We ran r2SCAN on the point defect Va_In⁰ (site 2 of 6) in In6PAs4Sb in P3m1 (supercell size: 36 atoms) (remark: doubtful: the moment doesn't fit the electron count, so bands are partly filled on this k-mesh) and found that its net spin magnetic moment per cell is 1.667 μB and its maximum site-projected spin moment is 0.336 μB.
We ran LDA on the point defect Bi_Fe in Cs3FeBr5 in I4/mcm (1 out of 4) and found that its net spin magnetic moment per cell is 13 μB and its maximum site-projected spin moment is 3.446 μB.
When the point defect Sb_Se (site 1 of 3) in W2SSe3 in Pmm2 (1 out of 12) is calculated with r2SCAN+D3(BJ), the net spin magnetic moment per cell is 0.938 μB and the maximum site-projected spin moment is 0.130 μB.
We ran PBEsol on the point defect Va_Sc⁰ in ScZnCrO4 in Imma (supercell size: 28 atoms) (remark: doubtful) and found that its net spin magnetic moment per cell is 0.021 μB and its maximum site-projected spin moment is 1.796 μB.
We ran HSE06 on Ge substituting for In (next to 4 As) in In2PAs in Pmn21 (1 in 16) (remark: doubtful) and found that its net spin magnetic moment per cell is 0.000 μB and its maximum site-projected spin moment is 0.000 μB.
We ran PBEsol on the point defect Be_Bi in Bi2O2Se in I4/mmm (1 out of 10) (remark: doubtful: the moment doesn't fit the electron count, so bands are partly filled on this k-mesh) and found that its net spin magnetic moment per cell is 0.700 μB and its maximum site-projected spin moment is 0.117 μB.
When a neutral Ga vacancy (site 6 of 8) in a sheet of Ga4Te2SeS (32-atom cell) is calculated with PBEsol+D3 (remark: doubtful), the net spin magnetic moment per cell is 0.333 μB and the maximum site-projected spin moment is 0.128 μB.
When the point defect Ag_Ca in Ca2SiS4 in Fddd (1 out of 8) is calculated with PBEsol, the net spin magnetic moment per cell is 1 μB and the maximum site-projected spin moment is 0.219 μB.
We ran LDA on the point defect Re_Si (site 2 of 3) in open-framework Si (Si24) (1 out of 36) (remark: doubtful) and found that its net spin magnetic moment per cell is 0.004 μB and its maximum site-projected spin moment is 0.001 μB.
We ran rVV10 on the point defect Ru_Si in CdI2-type SiS2 (1 out of 9) and found that its net spin magnetic moment per cell is 1.925 μB and its maximum site-projected spin moment is 0.937 μB.
We ran r2SCAN+rVV10 on Mg substituting for Al (site 2 of 4) in GaAlP2 in C2 (1 in 8) (remark: doubtful) and found that its net spin magnetic moment per cell is 0.128 μB and its maximum site-projected spin moment is 0.032 μB.
We ran AM05 on the point defect Te_Sb in Rb2SnSb2 in C2/c (1 out of 12) (remark: doubtful: the moment doesn't fit the electron count, so bands are partly filled on this k-mesh) and found that its net spin magnetic moment per cell is 0.823 μB and its maximum site-projected spin moment is 0.080 μB.
When a neutral Ga vacancy in Co2Ga2Sn in P-3m1 (30-atom cell) is calculated with PBEsol (remark: doubtful), the net spin magnetic moment per cell is 0.825 μB and the maximum site-projected spin moment is 0.131 μB.
When the point defect Ti_Al (site 1 of 5) in Ga3Al5As4Sb4 in P1 (1 out of 10) is calculated with WC (remark: doubtful: the moment doesn't fit the electron count, so bands are partly filled on this k-mesh), the net spin magnetic moment per cell is 0.833 μB and the maximum site-projected spin moment is 0.519 μB.
When the point defect Ca_La (8-fold site) in LaTaN2O in Pmc21 (1 out of 8) is calculated with r2SCAN, the net spin magnetic moment per cell is 1 μB and the maximum site-projected spin moment is 0.175 μB.
We ran r2SCAN on the point defect Ag_V⁰ in AgCu2VSe4 in P-42m (supercell size: 32 atoms) (remark: doubtful: the moment doesn't fit the electron count, so bands are partly filled on this k-mesh) and found that its net spin magnetic moment per cell is 3.223 μB and its maximum site-projected spin moment is 0.298 μB.